According to r2SCAN+rVV10, RbAg2VS4 (Ama2) has a quadrupole coupling size (V) of 1.78 MHz and a highest NQR line (V) of 0.365 MHz.